Calculated properties

Q: What does r²SCAN+D4 give for GaO(OH) (gallium oxyhydroxide) (space group R3m)?
A: The magnetization M is 0.00 μB/atom.

Q: What does HSE06 give for ZnAgF₃ (space group R3̄c)?
A: The magnetization M is 0.00 μB/atom.

Task: estimate the r2SCAN result for FeMoTa₂ (space group Fm3̄m).
Answer: magnetization M 0.00 μB/atom

Task: estimate the r²SCAN+rVV10 result for PdCa₂H₅ (space group I4mm).
Answer: formation energy -0.57 eV per atom

Task: estimate the PBEsol result for PaN2 (space group Fm-3m).
Answer: volume per atom 12.9 Å^3/atom

Task: estimate the r2SCAN result for V₂H (divanadium hydride) (space group I4₁/amd).
Answer: crystallographic density Dx 6.00 g/cm3, signed distance to the hull of all other phases (positive above) 9 meV per atom, cohesive energy of the solid 4.07 eV per atom and Fermi-level density of states 0.71 per eV per atom

Task: estimate the HSE06 result for Nb₂BaRb₂O₇ (space group C2/m).
Answer: calculated min. direct gap 3.53 eV

Task: estimate the HSE06 result for Ca4SbBr5 (space group C2/m).
Answer: calculated min. direct gap 2.06 eV

Q: What does r²SCAN, of the electrons alone give for CaPb2Cl6 (space group I4/mmm)?
A: The refractive index anisotropy (Δn) is 0.011 and the RI is 1.966.

Task: estimate the r²SCAN+rVV10 result for Ru₂Y₃Ge₃ (space group Cmcm).
Answer: crystallographic density Dx 7.17 g/cm3, signed distance to the hull of all other phases (positive above) 4 meV per atom, cohesive energy of the solid 5.68 eV per atom and Fermi-level density of states 0.38 per eV per atom

Q: What does r²SCAN+rVV10 give for NbTaNa₂O₆ (space group R3)?
A: The crystallographic density Dx is 5.47 g/cm3, the signed distance to the hull of all other phases (positive above) is 25 meV per atom and the cohesive energy of the solid is 6.28 eV per atom.

Q: What does r²SCAN+rVV10 give for MnK₂AsCl (space group P4/nmm)?
A: The formation energy is -1.31 eV per atom.

Task: estimate the the Bethe-Salpeter equation (on r²SCAN's bands, from G0W0's gap) result for Li24(PO3)(PO4)7 (space group Cm) (gap: G0W0).
Answer: calculated optical gap (first bright exciton, based on the G₀W₀ band gap) 6.33 eV

Q: What does r²SCAN+D4 give for GeNCl (space group Pmmn)?
A: The lowest optical phonon frequency is 102 cm^-1, the maximum zone-center phonon frequency with LO-TO splitting is 879 cm^-1 and the summed width of the hyperbolic frequency windows is 429 cm^-1.

Q: What does optB86b-vdW give for In₃TlBr₄ (space group Pmmn)?
A: The volume per atom is 32.2 Å^3/atom.

Task: estimate the r²SCAN, quasi-harmonic to first order result for AlB2-type titanium diboride.
Answer: r2SCAN-calculated average linear thermal expansivity at T = 300 K 5.0 ppm/K, linear thermal expansivity α averaged from 300 K to 1000 K using the r2SCAN meta-GGA 7.1 ppm/K, r2SCAN-calculated mean Grüneisen constant at 300 K 1.32, linear thermal expansion coefficient along the a axis at 300 K (r2SCAN) 3.8 ppm/K, coefficient of thermal expansion αb in the b direction at 300 K calculated with r2SCAN 3.8 ppm/K and c-axis CTE at 300 K (r2SCAN) 7.4 ppm/K
Measurements on TiB2 (P6/mmm) find a linear thermal expansion coefficient of 8.1 10⁻⁶/K (298 to 1573 K), a linear thermal expansion coefficient of 6.6 10⁻⁶/K (hexagonal, in the basal plane, 298 to 1273 K) and a linear thermal expansion coefficient of 8.65 10⁻⁶/K (along c, 300 to 1000 K, X-ray diffraction).